r²SCAN ΔSCF on HSE06 geometries gives a Si atom (bonded to 1 H at 1.48 Å, 1 N at 1.77 Å and 2 C at 1.91 to 1.92 Å; 3.4 Å from the defect's centre; 0.7 Å into the 4H-SiC from the interface) at interstitial H (charge +1; at the interface) in a stack of nitrided SiO2 film on a 4H-SiC(11-20) substrate (remark: atoms' shifts narrowly missed their lab check; one small model of the interface; the frozen core made Si's shifts 12% too large in test molecules) a core-level Si 2p binding-energy shift (relative to the same atom without the defect) of 0.52 eV.